β-Si3N4 (P63/m), Hf on Si's site next to a vacancy of N, on the N site with 3 Si neighbours at a mean 1.73 Å, net spin 1 μB at charge 0 and 0 μB at charge -1 by HSE06 (remark: such barriers missed their lab check, and real ones can be far lower) -> classical electron capture barrier at charge 0 from the configuration coordinate diagram 1.56 eV, ΔEb for e⁻ capture (Marcus), initial charge state 0 1.45 eV, classical hole capture barrier at charge -1 from the configuration coordinate diagram 1.86 eV, activation barrier for capture of a hole at charge -1, Marcus model 1.55 eV
amorphous Al₂O₃ surface at a coverage of 7.2 OH per nm², C atom (bonded to 3 H and C) of intact adsorbed EtNH2, coverage = 0.90/nm2 by PBEsol ΔSCF on r2SCAN+rVV10 geometries (remark: one small patch, and a learned potential made the glass; the surface is metastable, as it has a lower form) -> C 1s core-level binding energy (CLBE, from the surface's pre-adsorption vacuum level, aligned to one measured peak) 291.01 eV
La,Gd-codoped polar orthorhombic (Pca2_1) Hf₀.₅Zr₀.₅O₂ with La on 6.25% and Gd on 6.25% of the cation sites and compensating vacancies on 3.12% of the O sites, zero external stress, one Hf₁₄Zr₁₄La₂Gd₂O₆₂ SQS supercell, one domain, index 1 for the long axis and 3 for the polar axis, pointing along P relative to fluorite by r2SCAN+rVV10 (remark: not checked against measurements) -> piezoelectric tensor element e33 -1.02 C/m², piezoelectric tensor element e31 -0.57 C/m², piezoelectric tensor element e32 -1.08 C/m², piezoelectric tensor element e15 0.14 C/m², piezoelectric tensor element e24 0.69 C/m²
the gas-phase ligand exchange Si(OCH3)4 + GeH4 → SiH(OCH3)3 + GeH3OCH3 by PBE0-D3(BJ)//ωB97X-D3(BJ) (remark: not checked against measurements) -> enthalpy barrier at 298 K with respect to the free reactants on the singlet potential energy surface 145.0 kJ/mol
AlP (F-43m), Cu on Al's site at the Al core of the 30° Shockley partial, Burgers vector 1/6⟨112⟩, line along ⟨110⟩, glide plane (111), core structure: glide set, with its core atoms paired along the line, one defect per 15.5 Å of line by r2SCAN -> nearest-neighbor distance of Cu at the dislocation core, charge state 0 2.22 angstrom, Löwdin Q(Cu), core site, charge state 0 0.70 e, distance of the lowest-energy site from the dislocation core centre, charge state 0 0.6 angstrom, excess Voronoi volume, in the undecorated dislocation core, of the lowest-energy site for defect charge 0 4.0 %
C interstitial near the interface of SiO₂ on the (0001) and (000-1) faces of 4H-SiC, model 3, 3.6 Å into the 4H-SiC from interface 2, the C face, (000-1), of 4H-SiC against SiO2, bonded to 1 C + 3 Si at charge +2, bonded to 1 C + 3 Si at charge -2 by TASK (remark: one site in one model; includes a wider rearrangement of the stack; not converged with the cell's size; its depth differs with its charge; the same calculation in HSE06 missed its lab check) -> effective Hubbard correlation energy U of the defect at charge -1 0.71 eV
zincblende GaAs (#216), Te-vacancy pair (Te_As–V_As), total spin moment of 0 μB in the +2 charge state and 1 μB in the +1 charge state by HISS + one-dimensional multiphonon theory with HSE06 coupling (remark: one charge is never the lowest (negative U); such values missed their lab check badly, and real capture can be far faster) -> σp (direct multiphonon, 300 K, q = +1) 4.6e-17 cm²
amorphous In-Ga-Zn oxide (In:Ga:Zn = 2:1:3), Zn atom (with a share of the trapped electrons; neighbours O at 2.01, 2.05 and 2.09 Å; nearest metal In at 2.77 Å; 3.52 Å from the defect) at interstitial H (charge -1; as a hydroxyl; nearest metals Zn at 2.5 Å, In at 2.5 Å, Zn at 2.5 Å, Zn at 2.6 Å and In at 2.7 Å) by LAK ΔSCF on r2SCAN geometries (remark: not checked against measurements; a learned potential made the glass; it may ionize in a larger cell; metals trap two of the electrons, and in HSE06 such forms are almost never as stable as charge +1; without the cell's charged background, about 0.2 eV higher per unit of positive charge) -> Zn 2p core-level binding energy shift relative to the Zn average in the defect-free film -0.47 eV
non-crystalline HfO₂ on top of a single WSe₂ monolayer, added F atom (bonded to 1 Hf at 1.91 Å; at the interface) at a Se vacancy with added 2 F (charge -2; 1.2 Å into the monolayer WSe2 from the interface) in a stack by HSE06 on HSE06+D3(BJ) geometries (remark: one small model of the interface) -> ground-state IAO charge of F -0.51 e
diamond(100)-(2×1) with 1 H per dimer carbon (2 per dimer), etch step (*C)2(*CH)CH + CF3(g) → (*C)2(*CH)C• + CHF3(g) (CF3• taking H), computational cell spanning 1.01 nm² in the surface plane by RPBE//r2SCAN+rVV10 (remark: r2SCAN+rVV10 missed its lab check on barriers; semilocal DFT tends to lower or remove radicals' barriers) -> activation energy from the adsorbed state 0.36 eV, ΔETS vs. isolated reactants 0.45 eV, reverse barrier from the adsorbed products 0.53 eV, effective barrier (largest energy rise from an earlier to a later state along the pathway, including desorption) 0.45 eV
gaseous NbF4(OtBu), name: (tert-butoxo)tetrafluoroniobium by ωB97M-V//ωB97X-D3(BJ) (remark: not checked against measurements) -> IE_v 11.66 eV, adiabatic ionization energy (cation is a weakly bound complex of fragments) 9.56 eV, E(neutral) − E(anion) with both at the neutral equilibrium geometry 0.54 eV, AEA 1.51 eV, VDE of the anion 2.25 eV
thermal ALD of NiSi on Ni/Si-terminated NiSi(010) (axes b < a < c) from Ni(PF3)4, then SiH3Cl, doses: 10 Pa for 2 s then 100 Pa for 10 s, with 5 s purges by a mean-field microkinetic model on r2SCAN+rVV10//rev-vdW-DF2 (worse than guessing on published processes) (remark: this model missed its lab check; no growth of NiSi; that may be false, as this functional puts deposition too far uphill) -> net Ni GPC at 100 °C 0.00 atoms/nm², net Si GPC at 100 °C 0.00 atoms/nm², net Ni GPC at 200 °C 0.00 atoms/nm², net Si GPC at 200 °C 0.00 atoms/nm², net Ni GPC at 300 °C 0.00 atoms/nm², net Si GPC at 300 °C 0.00 atoms/nm²
baddeleyite (ZrO₂), substitutional S on the O site, charge +1, spin 1/2, on the O site with 3 Zr at a mean 2.09 Å, about C1 symmetry, nucleus: O with 4 Zr at 2.14 to 2.33 Å, 2.95 Å from the atom with the most spin by r2SCAN on HSE06 geometries (remark: this charge is never the stable one) -> oxygen-17 quadrupole coupling constant (QCC) -0.78 MHz, Voronoi spin population of the atom 0.015 electrons
amorphous In-Ga-Zn-O (In:Ga:Zn = 3:2:1), O atom (bonded to 3 In and 1 Zn; to 3 In without the defect; 3.82 Å from the defect) at interstitial H (charge +1; as a hydroxyl; nearest metals Zn at 2.4 Å, In at 2.6 Å, Zn at 2.8 Å, Ga at 3.2 Å and Ga at 3.4 Å) by HSE06 on r2SCAN geometries (remark: such values missed their lab check; a learned potential made the glass) -> C_Q (e²qQ/h) of ¹⁷O -3.55 MHz
amorphous In-Ga-Zn oxide (In:Ga:Zn = 1:2:1), O atom (neighbours Zn at 1.91 Å (which has 4 O), Ga at 1.97 Å (4 O), Zn at 2.11 Å (5 O), In at 2.15 Å (6 O); 3.38 Å from the defect) at an O vacancy holding one H (charge 0; as H on metal; the missing O was bonded to 1 In, 1 Ga and 1 Zn; nearest metals Zn at 1.7 Å, Ga at 2.0 Å, In at 2.6 Å, Ga at 3.1 Å and Ga at 3.3 Å) by r2SCAN (remark: not checked against measurements; a learned potential made the glass; it may ionize in a larger cell; this form is never the stable one in HSE06) -> ¹⁷O a_iso -47.3 MHz, principal ¹⁷O hyperfine coupling constant of smallest magnitude -39.7 MHz, ¹⁷O HFC tensor principal value of intermediate magnitude -39.8 MHz, ¹⁷O HFC tensor principal value of greatest magnitude -62.3 MHz
gallium dangling bond back-bonded to three nitrogen atoms near the interface of Si₃N₄ with the (11̄00) surface of GaN, 0.6 Å deep in GaN, measured from interface 1 by TASK (remark: one site in one model; one charge is only metastable; the same calculation in HSE06 failed its lab check on Si and SiC) -> thermodynamic charge transition level ε(0/-1) referenced to the GaN valence band maximum 3.34 eV
bare In₀.₅Ga₀.₅As (110) substrate, F atom (bonded to In of the surface) of reacted SF6 (split into F3S (with no bond to the surface), F (on In), F (on As) and F (on Ga)), coverage = 0.69/nm2 by r2SCAN+rVV10 (remark: the alloy is an ordered stand-in; other products may be lower) -> interatomic distance of the F-In bond (adsorbate to substrate) 2.15 angstrom, perpendicular height above the outermost heavy atom of the adsorbate-free substrate 1.2 angstrom
AlN(0001), with NH2 on three in four of the top Al atoms and NH3 on the rest, recoil ejection of Al(NH3) from the surface, kick along the outward normal to the group Al(NH3) as a whole, which has 3 Al-N bonds to the surface and whose Al lies 2.54 Å below the highest atom, 1.00 nm² cell at 0 K by r2SCAN+rVV10 on r2SCAN geometries (remark: not checked against measurements) -> rigid separation energy of neutral Al(NH₃) from the surface (no atoms relaxed) 14.44 eV
the reaction Ru(EtCp)(dmpd)* + O* → Ru(dmpd)* + cyclo[C(CH2CH3)CHCH(O)CHCH]* on Ru(10-11), dmpd: 2,4-dimethylpentadienyl by RPBE//rev-vdW-DF2 (remark: only an estimate, as no saddle converged) -> energy barrier measured from the isolated adsorbed reactants 1.22 eV
Ge(111) whose top-layer Ge atoms each carry one Br, etch step (*Ge)2GeBr2 + HCl(g) → (*Ge)GeBr2Cl + *GeH (HCl breaking the Ge-Ge back bond; once the site has reacted with 1 Br2), simulation cell with a 1.25 nm² cross-section parallel to the surface by rev-vdW-DF2//r2SCAN+rVV10 (remark: r2SCAN+rVV10 missed its lab check on barriers; a barrierless path may exist; a higher saddle may lie on the way; an adsorbed atom starts beneath the surface; includes the strain of a crowded layer; other bonds change too; the path was followed in a higher electronic state; the saddle covers only a later part of the step) -> reaction barrier with respect to the path's starting point 1.17 eV, ΔETS (relative to the separated reactants) -0.79 eV
Se/Se-interfaced GaSe-type Ga₂SSe bilayer, atomic planes S-Ga-Ga-Se-Se-Ga-Ga-S from the bottom, sliding AbbA BccB to AbbA CaaC, stacking written from the bottom layer up, anion sites capitalized by rev-vdW-DF2 (remark: not checked against measurements; sensitive to the choice of valence shells) -> shear domain wall energy (Frenkel-Kontorova model) 0.644 eV/nm, Frenkel-Kontorova tensile soliton energy 1.035 eV/nm, tensile domain wall thickness in the FK model 7.16 nm
4H-SiC (P63mc), Cl on C's site, 4H polytype, charge +1, on the C site with 4 Si at 1.88 to 1.90 Å, atom: Cl with 4 Si at 2.25 to 2.62 Å, part of the defect by HSE06 ΔSCF on r2SCAN geometries (remark: such values missed their lab check, which had only other elements; the ground state's spin is unsure) -> Cl 2p core-level shift with respect to Cl_C in the +3 charge state -1.15 eV
GaN(10-10), with one NH2 on each top Ga and one H on each top N, band of the rock of NH2 bonded to Ga (mixed with the wag of NH2 bonded to Ga and Hf; twist of NH2 bonded to Ga and Hf; the higher in wavenumber of 2 such; one mode per cell) at the reacting site after the step N-H* + HfCl4 → N-HfCl3* + HCl, 1.0 nm² cell by PBEsol (remark: the product may have lower forms) -> harmonic normal-mode frequency 948 1/cm
Rh(C₂H₄)₂(C5H7O2) on CO-precovered Rh(211) (7.3 CO per nm²), 1.78 nm² cell, acac: acetylacetonate by r2SCAN+rVV10//rev-vdW-DF2 (remark: the same calculation in rev-vdW-DF2 missed its lab check on clean surfaces; the slab's lower magnetic state isn't used) -> Ead (negative = bound) -2.11 eV
Si(110) with H termination away from the reaction site, reaction Cl* + H* → HCl(g) (recombinative desorption) at two top atoms that face each other across a trough (Si-Cl and Ge-H), cell cross-section 1.25 nm² parallel to the surface by r2SCAN+rVV10 (remark: not checked against measurements) -> reaction energy ΔEr to the isolated products 2.84 eV, pre-desorption reaction energy (to adsorbed products) 2.62 eV, desorption energy E_des (gaseous product) 0.22 eV
reaction Ru(Me-amd)2(CO)2* → Ru(CH3NC(CH3)NCH2)(Me-amd)(CO)2* + H* on Al-terminated RuAl(100) precovered with 1.9 CH3CH(CH2)CH3 per nm², 1.61 nm² cell, Me-amd: N,N'-dimethylacetamidinate by rev-vdW-DF2 (remark: this method missed its lab check on clean surfaces' barriers; any barrier to entering the layer is left out) -> energy of the activated complex relative to the reactant in the gas phase -1.35 eV
breaking by OH⁻ in the presence of N(CH₃)₄⁺, in water, of the Si-Si bond of an edge SiF₂-Si on a ten-atom silicon cage capped with H (a (100)-face cluster model of silicon), reactants plus 3 explicit H2O, preformed etchant complex conc. 1 M, associative mechanism by PBE0-D3(BJ)/SMD//B3LYP-D4 (remark: this method missed its lab check) -> relative Gibbs energy of the pre-reactive complex (25 °C, separated reactants as zero) 27.6 kJ/mol, ΔG of the first intermediate (adduct) vs. separated reactants at 25 °C -50.3 kJ/mol, G(TS2) − G(separated reactants) for the Si–Si bond-breaking step at 25 °C -32.3 kJ/mol, Gibbs free energy change at 25 °C from the separated reactants to the second intermediate, with the bond broken and a new group bonded to the central atom -41.4 kJ/mol, relative Gibbs energy of the third transition state (hydrogen transfer, 25 °C, separated reactants = 0) -43.0 kJ/mol, Gibbs free energy of the product complex relative to the separated reactants at 25 °C -132.0 kJ/mol
amorphous oxide of Ga and Zn in the atomic ratio 1:2, Ga atom (neighbours O at 1.81, 1.85, 1.86 and 1.91 Å; nearest metal Zn at 2.77 Å; 4.57 Å from the defect) at an O vacancy holding one H (charge 0; as H on metal; the missing O was bonded to 2 Ga and 1 Zn; nearest metals Ga at 1.7 Å, Ga at 2.0 Å, Zn at 2.1 Å, Zn at 2.5 Å and Zn at 3.4 Å) by HSE06 on r2SCAN geometries (remark: a learned potential made the glass; this form is never the stable one in HSE06) -> Ns↑ − Ns↓ in the atom's PAW sphere 0.002 electrons, on-site p spin magnetisation within the PAW radius 0.002 electrons, d-projected spin population within the atomic PAW sphere 0.001 electrons
cubic Al₈SbAs₇ (#216), substitutional Ru on the Al site, ordered alloy, 16e Wyckoff site, mixed As3Sb1 coordination shell, average bond length 2.49 Å by DD-RSH-CAM -> emission FWHM at 300 K for electron capture in charge state +1 0.26 eV
Rh interstitial in a-Nb₂O₅, mean of per-cell minimum-energy sites by PBEsol on r2SCAN geometries (remark: not checked against measurements; a learned potential made the glass) -> (3+/+) thermodynamic transition level above the valence band edge 1.83 eV, (+/-) thermodynamic transition level above the valence band edge 2.44 eV
clean wurtzite ZnO(101̄0) slab, ordered monolayer of the phosphonic acid C11H25O4P (R-PO(OH)2 → RPO3H* + H*, R = 11-hydroxyundecyl, H* on a surface anion), areal density 2.39 nm⁻², 2-molecule supercell by rev-vdW-DF2 (remark: this kind of calculation missed its lab check; protons moved, so the layer isn't quite the equation's product) -> monolayer height, measured from the uncoated surface's highest atom to the molecules' highest atom with H omitted 10.1 angstrom
reaction Cu(Me-amd)* → Cu* + Me-amd* on Al-terminated θ-CuAl2(001), Me-amd: N,N'-dimethylacetamidinate by harmonic transition-state theory on optB88-vdW//rev-vdW-DF2 (remark: the same calculation in rev-vdW-DF2 missed its lab check on barriers; the saddle has no imaginary mode on a rigid slab) -> log10(kf/s⁻¹) at 200 °C 10.0, log10(kf/s⁻¹) at 300 °C 10.4, log10(kf/s⁻¹) at 400 °C 10.7